Calculated properties

formula & space group & method & result \\
\hline
Al$_2$In$_2$Sr & #139 & r2SCAN meta-GGA & ρλ figure of merit along the worst transport axis 58.2 ×10⁻¹⁶ Ω m² \\
Cl$_7$Nb$_3$O$_2$Ti & #15 & r2SCAN+U & CBM effective mass 6.90 m0 \\